TiMo3 [Fm-3m, no. 225] / PBEsol / phonon-limited resistivity at 300 K along the best direction 7.17 μΩ cm / ratio of the highest to the lowest resistivity by direction 1.00 / phonon-limited resistivity at 77 K by Ziman's formula 0.76 μΩ cm / rise of the phonon-limited resistivity with temperature at 300 K 0.39 % per K / Drude lifetime of the electrons at 300 K 12.0 fs / plasma energy in PBEsol 7.53 eV
AgAuSe [Cmcm, no. 63] / HSE06 / formation energy -0.15 eV per atom